crystal, space group, functional, result
Fe3Co, "Cmcm, #63", r2SCAN meta-GGA, g(EF) 0.30 per eV per atom
VMn2Ga5, "I4/mmm, #139", r2SCAN meta-GGA, bare Drude plasma energy 3.87 eV; minimum unscreened ħω_p over polarizations 3.04 eV; lowest-energy plasmon 15.41 eV; total solar absorptance of an opaque surface 42 %; daylight transmittance of a 10 nm film 17 %; width of the hyperbolic frequency range 0.00 eV
half-Heusler MnRhSb, -, r2SCAN meta-GGA, reflectivity at 450 nm 45 %; reflectivity at 550 nm 37 %; reflectivity at 633 nm 38 %; reflectivity at 650 nm 38 %
C4H12O3Si, P21/c, r2SCAN+rVV10, conduction-band effective mass 1.10 mₑ